{"formula": "InAl4Sb5", "sg": "I-4m2", "case": "-2.4% biaxial strain in the (001) plane", "xc": "r2SCAN", "energy relative to the unstrained structure [meV/atom]": 9.555, "mean in-plane stress (negative in compression) [GPa]": -2.147}
{"formula": "SrAl2Te4", "sg": "P4/nbm", "case": "-3% biaxial strain in the (110) plane, other dimensions held", "xc": "LDA", "energy relative to the unstrained structure [meV/atom]": 17.51, "mean in-plane stress (negative in compression) [GPa]": -3.031}